[r2SCAN meta-GGA] NbPSe [Immm]: modulus of rigidity (G) = 80 GPa, Young's modulus = 200 GPa
[r2SCAN meta-GGA] Sc2Ni3P4 [P-4m2], (102) facet, NSP calculation: surface energy γ = 1.4 J m⁻²